Within MS2, an isolated sheet of PbCdO2 (remark: doubtful) is found to have an ionization potential of 3.99 eV.

Within PBE, an isolated sheet of ordered W0.5Mo0.5S2 (uniaxial ΔL/L0 = +1.5% along the in-plane direction orthogonal to a shortest lattice vector) is found to have an ionization potential of 5.80 eV.

An isolated sheet of GaSe was studied in PBE+D3, where its ionization potential equals 5.71 eV.

An isolated sheet of ordered Bi2Te1.5Se1.5 (in-plane εxx = εyy = +1.5%) was studied in HSE06@PBE, where its ionization potential equals 6.00 eV.

An isolated sheet of GeS (keeping the GeSe lattice) was studied in HSE06@PBE, where its ionization potential equals 5.71 eV.

Within HSE06@PBE, an isolated sheet of AlBSb2 is found to have an ionization potential of 5.05 eV.

An isolated sheet of ZrS2 was studied in r²SCAN, where its ionization potential equals 6.81 eV.

An isolated sheet of WSSe (in-plane εxx = εyy = -2%) was studied in PBE (remark: doubtful), where its ionization potential equals 5.75 eV.

Within HSE06@PBE, an isolated sheet of Sb2S3 (keeping the Sb2Se3 lattice) is found to have an ionization potential of 5.95 eV.

Within PBE, an isolated sheet of MoS2 (+2% uniaxial strain along the shortest lattice vector) is found to have an ionization potential of 5.88 eV.

Within PBE, an isolated sheet of HgGeS2 (remark: doubtful) is found to have an ionization potential of 5.75 eV.

Within WC, an isolated sheet of SnSe2 (uniaxial ΔL/L0 = +2.4% along the in-plane direction orthogonal to a shortest lattice vector) is found to have an ionization potential of 5.98 eV.